DFT (r2SCAN) run on CaYPdZn (Amm2, no. 38) finished: elastic stiffness constant C44 = 22.6 GPa, elastic stiffness constant C55 = 25.6 GPa, elastic stiffness constant C66 = 27.1 GPa
DFT (r2SCAN) run on La3Cu2Zn9 (Immm, no. 71) finished: elastic stiffness constant C11 = 135 GPa, elastic stiffness constant C12 = 59.6 GPa, elastic stiffness constant C13 = 38.9 GPa, elastic stiffness constant C22 = 107 GPa, elastic stiffness constant C23 = 60.5 GPa, elastic stiffness constant C33 = 112 GPa
r²SCAN+rVV10 run on C7H9Cl4Hg2NO (P-1, no. 2) finished: elastic stiffness constant C24 = -4.5 GPa, elastic stiffness constant C25 = 0.6 GPa, elastic stiffness constant C26 = -2.3 GPa, elastic stiffness constant C34 = 2.1 GPa, elastic stiffness constant C35 = 0.2 GPa, elastic stiffness constant C36 = 1.5 GPa
DFT (r2SCAN) run on Ru3GaAl2 (Cmmm) finished: elastic stiffness constant C11 = 388 GPa, elastic stiffness constant C12 = 119 GPa, elastic stiffness constant C13 = 165 GPa, elastic stiffness constant C22 = 389 GPa, elastic stiffness constant C23 = 165 GPa, elastic stiffness constant C33 = 343 GPa